First-principles data

With ωB97M-V/C-PCM//B3LYP-D4, we obtain for Si–N bond scission by aqueous HF/HCl in the SiN_x model cluster Si(NH2)(OH)2-NHSiH3 (3 further explicit waters, etchant at 1 mol/L, its parts already together, associative path) (remark: this method missed its lab check; no saddle was found, so a constrained structure stands in for it) a Gibbs energy ΔG of the Si–N bond-breaking transition state TS3 at 25 °C referenced to infinitely separated reactants of -70.8 kJ/mol.
With ωB97M-V/SMD//B3LYP-D4, we obtain for the aqueous cleavage of the Hf-O bond of Hf(OH)3-OHf(OH)3 (a cluster model of HfO2) by HF2⁻ (2 further explicit waters, etchant at 1 mol/L, a path on which the metal first binds the new group) (remark: this method missed its lab check; includes the metal's uptake of water; the metal may hold too few waters; forms with a further bridge, which can be much lower, were left out) a free energy of the Hf–F bond-forming transition state TS3 relative to the isolated reactants at 25 °C of -101.9 kJ/mol.
Calculations on the aqueous cleavage of the Si-Si bond of Si(SiH3)F2-SiH3 (a cluster model of silicon) by HF2⁻ (1 further explicit water, etchant at 1 mol/L, associative path) with ωB97M-V/SMD//B3LYP-D4 (remark: this method missed its lab check; in ωB97M-V/SMD it lies below a neighboring minimum, so is no barrier from that side; with so few waters the separated reactants lie too high, so the etchant seems too reactive) yield a Gibbs free energy at 25 °C of the 3rd activated complex (Si-F bond making plus 2 hydrogen transfers) minus that of the isolated reactants of 44.1 kJ/mol.
Calculations on Nb–O bond cleavage in NbO(OH)2-ONbO(OH)2 (a cluster model of Nb2O5) by HF2⁻ in aqueous solution (3 further explicit waters, etchant at 1 mol/L, a path on which the metal first binds the new group) with LC-ωPBE-D3(BJ)/SMD//B3LYP-D4 (remark: this method missed its lab check; no saddle was found, so a constrained structure stands in for it; includes the metal's uptake of water; the metal may hold too few waters; forms with a further bridge, which can be much lower, were left out) yield a Gibbs energy ΔG of the Nb–O bond-breaking transition state TS3 at 25 °C referenced to infinitely separated reactants of -48.1 kJ/mol.
With ωB97M-V/C-PCM//B3LYP-D4, we obtain for the aqueous cleavage of the Ge-Ge bond of Ge(OH)F2-GeH3 (a cluster model of germanium) by water (3 further explicit waters, in pure water, associative path) (remark: this method missed its lab check; in ωB97M-V/SMD it lies below a neighboring minimum, so is no barrier from that side) a ΔG(separated reactants → H-transfer TS3) at 25 °C of 174.2 kJ/mol.
Calculations on aqueous-phase Si–C scission by F⁻ in the SiF3-C(SiH3)3 cluster model of SiC or SiCO (3 further explicit waters, etchant at 1 mol/L, associative path) with r2SCAN-D4/SMD//B3LYP-D4 (remark: this method missed its lab check; no saddle was found, so a constrained structure stands in for it) yield a Gibbs energy of the third transition state relative to the separated reactants (Si-C breaks, 25 °C) of 63.5 kJ/mol.
With PBE0-D3(BJ)/SMD//B3LYP-D4, we obtain for Si–N bond cleavage in Si(NH2)2(OH)-NHSiH3 (silicon nitride cluster model) via acid hydrolysis with aqueous H3O⁺ (6 further explicit waters, etchant at 1 mol/L, associative path) (remark: this method missed its lab check; in ωB97M-V/SMD it lies below a neighboring minimum, so is no barrier from that side) a TS3 Gibbs energy vs. free reactants (2 H transfers, 25 °C) of -27.4 kJ/mol and a free energy of TS4 (2 hydrogen transfers) relative to the isolated reactants at 25 °C of -35.4 kJ/mol.
With ωB97M-V/SMD//B3LYP-D4, we obtain for the aqueous cleavage of the Si-N bond of Si(CH3)2(NH2)-NHSiH3 (a cluster model of SiCN) by HF with HCl (3 further explicit waters, etchant at 1 mol/L, its parts already together, associative path) (remark: this method missed its lab check; the vibrations don't confirm a saddle) a Gibbs energy ΔG of the Si–N bond-breaking transition state TS3 at 25 °C referenced to infinitely separated reactants of -65.4 kJ/mol.
Calculations on the aqueous cleavage of the Si-O bond of Si(NH2)(OH)2-OSiH3 (a cluster model of silicon oxynitride) by acid hydrolysis with H3O⁺ (3 further explicit waters, etchant at 1 mol/L, associative path) with PBE0-D3(BJ)/SMD//B3LYP-D4 (remark: this method missed its lab check) yield a ΔG(separated reactants → H-transfer TS3) at 25 °C of 8.0 kJ/mol.
Calculations on the cleavage of the Si–O bond by H3PO4 in water for the Si(OSiH3)2(OCH3)-OSiH3 cluster model of SiO2 (3 further explicit waters, etchant at 1 mol/L, associative path) with LC-ωPBE-D3(BJ)/SMD//B3LYP-D4 (remark: this method missed its lab check; in ωB97M-V/SMD it lies below a neighboring minimum, so is no barrier from that side) yield a Gibbs energy ΔG of the Si–O bond-breaking transition state TS3 at 25 °C referenced to infinitely separated reactants of 71.1 kJ/mol.
With PBE0-D3(BJ)/SMD//B3LYP-D4, we obtain for the Si–O bond-breaking reaction of H3PO4 with the titanium silicate cluster SiF3-OTi(OH)3 in water (3 further explicit waters, etchant at 1 mol/L, associative path) (remark: this method missed its lab check; the vibrations don't confirm a saddle; includes the metal's uptake of water; the metal may hold too few waters; forms with a further bridge, which can be much lower, were left out) a Gibbs energy ΔG of the Si–O bond-breaking transition state TS3 at 25 °C referenced to infinitely separated reactants of 48.1 kJ/mol.